Computed values

HSE06 gives C₂₈H₂₂Cl₂N₂ (No. 2) a calculated VBM–CBM gap of 1.92 eV.
r2SCAN+U gives Li₂FeP₂O₇ (No. 15) a calculated VBM–CBM gap of 3.50 eV.
HSE06 gives Rb₂KUBr₈ (No. 10) a calculated VBM–CBM gap of 1.24 eV.
HSE06 gives BaMo6O10 (Pnma) a calculated VBM–CBM gap of 0.81 eV.